Computed values

HISS+SOC predicts that VW3Rh8 (space group C2/m, No. 12) (remark: doubtful: it includes the strain energy of another functional's geometry) has a mixing enthalpy with respect to I4/mmm WRh2 and I4/mmm VRh2 of -10.92 meV per atom.